First-principles data

trigonal HfSnSSe3 [P3m1, #156] (at p = 1.5 GPa) was studied in HISS, where its calculated min. direct gap equals 1.950 eV.